DD-r²SCAN gives a vacant oxygen site in polar orthorhombic hafnium oxide (Pca21, orthorhombic) (O site with 4 Hf ligands, mean bond length 2.18 Å, net spin moment 1 μB when the charge is +1 and 0 μB when it is 0, metastable geometry at charge +1) (remark: such values missed their lab check) a vertical emission energy for radiative capture of an electron by the defect in charge state +1 of 1.51 eV, a vertical optical ionization energy, electron to the conduction band, initial charge state 0 of 3.61 eV, a vertical photoluminescence energy for hole capture at charge 0 of 3.27 eV and a vertical photoionization energy for hole emission from charge state +1 of 5.37 eV.